{"formula": "anatase TiO2 co-doped with 1 Zn and 1 W on Ti sites per 8 formula units", "case": "lowest in energy of the arrangements tried, relaxed to σij = 0, P-42m space group", "xc": "r2SCAN+rVV10", "remark": "not checked against measurements", "maximum O displacement from the ideal position [Å]": 0.10}
{"formula": "CaTiO3 perovskite with 2 Sc on Ti sites and 1 oxygen vacancy per 8 f.u.", "case": "most stable arrangement identified, P1 cell fully relaxed at 0 GPa", "xc": "r2SCAN+rVV10", "remark": "not checked against measurements", "maximum O displacement from the ideal position [Å]": 0.80}
{"formula": "anatase TiO2 co-doped with 1 Pb and 2 Ta on Ti sites per 8 formula units", "case": "most stable arrangement identified, P2 cell fully relaxed at 0 GPa", "xc": "r2SCAN+rVV10", "remark": "not checked against measurements", "maximum O displacement from the ideal position [Å]": 0.83}
{"formula": "perovskite SrTiO3:Ta,N (1 Ta_Ti + 1 N_O per 4 f.u.)", "case": "most stable arrangement identified, P4 cell fully relaxed at 0 GPa", "xc": "r2SCAN+rVV10", "remark": "not checked against measurements", "maximum O displacement from the ideal position [Å]": 0.34, "maximum N displacement from the ideal position [Å]": 0.00}
{"formula": "rutile TiO2 supercell (8 formula units) with 1 Ca and 2 Ta substituting for Ti atoms", "case": "lowest-energy arrangement identified, zero stress, space group Cm (No. 8)", "xc": "r2SCAN+rVV10", "remark": "not checked against measurements", "maximum O displacement from the ideal position [Å]": 0.30}
{"formula": "Ba-substituted perovskite SrTiO3 (4 Ba on Sr sites per 8 formula units)", "case": "one quasi-random cell, (111) film at +2% biaxial strain, space group Cc", "xc": "r2SCAN+rVV10", "remark": "not checked against measurements; for one orientation of the dopants", "maximum O displacement from the ideal position [Å]": 0.06}
{"formula": "a (111) superlattice of perovskite SrTiO3 and SrSnO3", "case": "1 and 1 cation planes in turn, stress-free, space group P21/c", "xc": "r2SCAN+rVV10", "remark": "not checked against measurements", "maximum O displacement from the ideal position [Å]": 0.30}
{"formula": "La-substituted CaTiO3 perovskite (2 La replacing Ca, 1 Ca vacancy, 8-f.u. cell)", "case": "most stable arrangement identified, unstressed, Pmm2 (No. 25)", "xc": "r2SCAN+rVV10", "remark": "not checked against measurements", "maximum O displacement from the ideal position [Å]": 0.44}
{"formula": "SrTiO3 perovskite with 2 In on Ti sites and 1 oxygen vacancy per 8 f.u.", "case": "most stable arrangement identified, P1 cell fully relaxed at 0 GPa", "xc": "r2SCAN+rVV10", "remark": "not checked against measurements", "maximum O displacement from the ideal position [Å]": 0.72}
{"formula": "perovskite SrTiO3 with 1 Zr for Ti in 4 formula units", "case": "(001) film clamped to the lattice of SrRuO3, space group P4", "xc": "r2SCAN+rVV10", "remark": "not checked against measurements; functionals give different space groups; for one orientation of the dopants", "maximum O displacement from the ideal position [Å]": 0.41}
{"formula": "Ba-substituted perovskite SrTiO3 (3 Ba on Sr sites per 4 formula units)", "case": "lowest arrangement found, (001) film at -1% biaxial strain, space group Pm", "xc": "r2SCAN+rVV10", "remark": "not checked against measurements; functionals give different space groups; for one orientation of the dopants", "maximum O displacement from the ideal position [Å]": 0.05}
{"formula": "rutile TiO2 with 2 Zn for Ti and 4 Ta for Ti in 12 formula units", "case": "lowest arrangement found, stress-free, space group Cmm2", "xc": "r2SCAN+rVV10", "remark": "not checked against measurements", "maximum O displacement from the ideal position [Å]": 0.14}
{"formula": "SrHfO3 perovskite with 1 Ca on Hf sites and 1 oxygen vacancy per 8 f.u.", "case": "most stable arrangement identified, P1 cell fully relaxed at 0 GPa", "xc": "r2SCAN+rVV10", "remark": "not checked against measurements", "maximum O displacement from the ideal position [Å]": 0.59}